DFT results

* surface reaction Ti(NH)F2* + H* ⟶ Ti(NH)F* + HF* on the N/Ti-terminated TiN(100) slab: rev-vdW-DF2 (remark: freeing the products takes more than this barrier; a reactant or product has no intact minimum) titanium-fluorine distance in the activated complex (bond being broken) 3.07 Å, dTS(F-H), forming bond 0.99 Å, rigid-slab imaginary frequency at the first-order saddle point, given as a positive number 82 cm^-1, net adsorbate charge at the transition state from Bader analysis -0.36 e, ZPE correction to the forward barrier 0.08 eV